Crystal, Space group, Theory, Cohesion energy [eV atom⁻¹], Fermi-level density of states [per eV per atom]
trigonal Al₄Sr₄Si₄H₃, "P3m1, trigonal", DFT-r2SCAN, 3.66, 0.079